PtIr2NiSi4 (Pm, #6); MACE-MPA-0 (machine-learned potential); lowest Γ-point phonon frequency excluding acoustic modes (imaginary reported as negative) 68.63 cm-1
HfGeTi2O8 (P2, #3), same cell size and shape as HfZrTi2O8; PBEsol; mean nearest-neighbour distance 1.968 Å; average distance from the Ge site to its 6 nearest neighbors 1.962 Å
Li3Ga (Fm-3m, #225); r2SCAN; V/N 16 Å³/atom
cubic SrTiO3 (Pm-3m), -3.6% biaxial strain in the (110) plane; GW (G₀W₀@PBE); calculated band gap 3.2 eV; vs experiment: unstrained SrTiO3 (cubic perovskite, Pm-3m): band gap 3.25 eV
B2NP (R3m), -2% biaxial strain in the (0001) plane; PBE; calculated band gap 0.0 eV
SiC (P3m1, #156), P = 3 GPa; PBE; unit cell dimension a 3.079 Å; lattice constant c 12.60 Å; D_calc 3.218 g/cm^3; mean nearest-neighbour distance 1.886 Å; distance from silicon to the closest atom in its first coordination shell 1.885 Å; longest center-to-vertex distance in the Si coordination polyhedron 1.894 Å; vs experiment: SiC (phase not stated) at ambient pressure: density 3160 kg/m³ (293 K, high purity)
MnZnGeO4 (Pnma, #62); r2SCAN; maximum site-projected spin moment 4.570 μ_B
Bi4S3Te3, sheet, +2% uniaxial strain in its plane, at right angles to a shortest lattice vector; PBEsol; effective mass of electrons 0.11 m_0